## a parallel bilayer of Bi2Te3 in AbCaB AbCaB stacking, sites lettered from the bottom, anions in capitals
rev-vdW-DF2 results
remark: not checked against measurements; sensitive to the choice of valence shells
energy relative to AbCaB CaBcA stacking: 50.17 meV per unit cell
interlayer distance between facing atomic planes: 3.075 Å

## single Ag interstitial in a-C:H with 36% H content, defect charge +1, E<sub>F</sub> at mid-gap, mean over cells (lowest-energy site in each)
HSE06 on r2SCAN geometries results
remark: not checked against measurements; the glass is a bond-switching model
solution energy (atomic Ag reference): -0.03 eV

## a-GaZnO (Ga:Zn = 1:2), O atom (bonded to 1 Ga and 3 Zn; 3.45 Å from the defect) at interstitial H (charge +1; as a hydroxyl; nearest metals Zn at 2.2 Å, Ga at 2.5 Å, Zn at 2.5 Å, Zn at 2.9 Å and Ga at 3.0 Å)
LAK on r2SCAN geometries results
remark: such values missed their lab check; a learned potential made the glass
¹⁷O quadrupole coupling constant (C_Q): -2.55 MHz

## O vacancy near the o-Hf<sub>0.5</sub>Zr<sub>0.5</sub>O<sub>2</sub>(100)/a-Al<sub>2</sub>O<sub>3</sub> interface, distance to interface 1 = 0.7 Å, in a-Al<sub>2</sub>O<sub>3</sub>, nearest neighbors 2 × Al, 1 × Hf
HSE results
remark: one site in one model
spin-only total magnetic moment of the supercell, charge state 0: 0.00 Bohr magnetons
shortest distance between neighbouring atoms across the vacancy, Al-Hf, charge state 0: 2.79 Å